## regular silicon–nitrogen bond near the interface of Si3N4 on the polar faces of Al0.25Ga0.75N, 1.1 Å into the amorphous Si3N4 from interface 2, the N face, (000-1), of Al0.25Ga0.75N against Si3N4, total charge 0, reaction: among the atoms of Si-N + a free H atom, a step that forms N-H
r2SCAN+rVV10 results
remark: one path at one site in one model; a more direct path may be much lower; an end point may not be fully relaxed; more than one step, with one saddle converged; not checked against measurements
ETS − E(neutral site) − E(free H atom): -0.46 eV

## O vacancy near the interface of SiO2 on Si0.5Ge0.5(001) strained to Si, 5.7 Å into the amorphous SiO2 from interface 1, total charge 0, reaction: Si-Si + a free H atom → Si• + H-Si, or a bridge of H
RPBE results
remark: one path at one site in one model; not checked against measurements
ETS − E(neutral site) − E(free H atom): 0.15 eV
product-state energy relative to the neutral site and a H atom in vacuum: -0.91 eV